Computed values

compound, system, functional, remark, resistivity added by grain-boundary scattering (10 nm wide trench) [μΩ cm], resistivity added by grain-boundary scattering (20 nm wide trench) [μΩ cm]
polycrystalline fcc Cu interconnect line with no liner, "trench depth = 2 × width, 295 K, diffuse wall scattering, grains as long as the line is wide", r²SCAN + a Boltzmann-Landauer line model, not checked against measurements; some of the line model's inputs missed their lab checks; the grain boundaries' resistance may not be converged; the grain boundaries' resistance may depend on the cell, 1.89, 0.943
polycrystalline bcc Mo interconnect line with no liner, "trench depth = 2 × width, 295 K, diffuse wall scattering, grains as long as the line is wide", r²SCAN + a Boltzmann-Landauer line model, not checked against measurements; some of the line model's inputs missed their lab checks; the grain boundaries' resistance may not be converged, 9.31, 4.66
a polycrystalline fcc Ag interconnect line with no liner, "trench twice as deep as wide, 295 K, diffuse walls, grains as long as the conductor is wide", r²SCAN + a Boltzmann-Landauer line model, not checked against measurements; some of the line model's inputs missed their lab checks; the grain boundaries' resistance may not be converged; the grain boundaries' resistance may depend on the cell, 1.76, 0.881
polycrystalline fluorite NiSi2 interconnect line with no liner, "trench depth = 2 × width, 295 K, diffuse wall scattering, grains as long as the line is wide", r²SCAN + a Boltzmann-Landauer line model, not checked against measurements; some of the line model's inputs missed their lab checks; the grain boundaries' resistance may not be converged, 39.3, 19.7
polycrystalline CsCl-type RhAl interconnect line with no liner, "trench depth = 2 × width, 295 K, diffuse wall scattering, grains as long as the line is wide", r²SCAN + a Boltzmann-Landauer line model, not checked against measurements; some of the line model's inputs missed their lab checks; the grain boundaries' resistance may not be converged, 41.7, 20.8